First-principles data

We ran DFT (PBE) on the (11-20) surface of rhombohedral GaInPAs in R3m, No. 160 (film thickness 8.3 Å) and found that its mean nearest-neighbour distance is 2.461 angstrom, its film thickness (nucleus to nucleus) is 7.176 angstrom and its separation of the closest pair of atoms is 2.382 angstrom.